Computed values

DFT-HSE06 predicts that Ti5CuNi2 (I4/mmm) has an arithmetic mean of the Voigt and Reuss shear moduli of 25.13 GPa, a Young's modulus E in the Hill approximation of 71.16 GPa, a maximum zone-centre phonon frequency ω_max of the modelled cell of 285.5 cm^-1, a Poisson's ratio (Voigt–Reuss–Hill average) of 0.416, an aggregate compressional wave velocity V_P of 5.362 km/s and a transverse elastic wave velocity in the polycrystal of 2.035 km/s.